Calculated properties

- Pt₃Ni₆Fe₄ (space group I-43m, cubic): DFT-r2SCAN net spin moment 1.4 μ_B/atom
- YP3N6 (space group Fdd2): DFT-HSE06 net spin moment 0.0 μ_B/atom
- TiCu₂Se₃ (space group Pmmn, orthorhombic): r2SCAN+rVV10 net spin moment 0.0 μ_B/atom
- Li₃GeAs₃Te₇ (space group P1, triclinic): DFT-r2SCAN net spin moment 0.0 μ_B/atom
- VTiO₄ (space group Pc, monoclinic): r2SCAN+U net spin moment 0.2 μ_B/atom
- Ti₂HfN₃ (space group P-3m1, trigonal): DFT-r2SCAN net spin moment 0.0 μ_B/atom
- CdNa₂SiO₄ (space group Pc, monoclinic): DFT-r2SCAN net spin moment 0.0 μ_B/atom
- NiAcGe₃ (space group I4mm, tetragonal): DFT-PBEsol net spin moment 0.0 μ_B/atom
- Sn₄Ba₇Sb₃O₂₁ (space group R-3m, rhombohedral): r2SCAN+rVV10 net spin moment 0.0 μ_B/atom
- LaBaSbTe (space group R3m, rhombohedral): DFT-HSE06 net spin moment 0.0 μ_B/atom
- AlGa₂Ni₂ (space group P-3m1, trigonal): DFT-r2SCAN net spin moment 0.0 μ_B/atom
- Co₂LaSr₃H₁₂ (space group Pn-3m, cubic): DFT-r2SCAN net spin moment 0.0 μ_B/atom
- Bi₂SnMg₄Ca (space group R-3m, rhombohedral): DFT-HSE06 net spin moment 0.0 μ_B/atom
- LiGe₂As₂ (space group R-3m, rhombohedral): rev-vdW-DF2 net spin moment 0.0 μ_B/atom
- InLa₄S₃ (space group Pm-3m, cubic): DFT-PBEsol net spin moment 0.0 μ_B/atom
- Ta₂Sn₂O₉ (space group P2/m, monoclinic): DFT-r2SCAN net spin moment 0.0 μ_B/atom
- CuLu (space group Cmcm, orthorhombic): r2SCAN+rVV10 net spin moment 0.0 μ_B/atom
- Cs₃As₄P₃ (space group R3, rhombohedral): r2SCAN+rVV10 net spin moment 0.0 μ_B/atom
- V₆Ni₄Bi₂Ag₃NaO₂₄ (space group P-1, triclinic): r2SCAN+U net spin moment 0.0 μ_B/atom
- Ir₃AgO₈ (space group C2/m, monoclinic): DFT-r2SCAN net spin moment 0.0 μ_B/atom
- Sn₂In₁₅Mg₂Y₅N₂₄ (space group P3, trigonal): DFT-r2SCAN net spin moment 0.0 μ_B/atom
- neodymium vanadate (space group P2₁/c, monoclinic): DFT-r2SCAN (remark: 4f moments left out) net spin moment 0.0 μ_B/atom
- Li4In7AlGe4Sb4 (space group P3m1): r2SCAN+rVV10 net spin moment 0.0 μ_B/atom
- Ga₂TlNaTe₄ (space group P4/mcc, tetragonal): DFT-r2SCAN net spin moment 0.0 μ_B/atom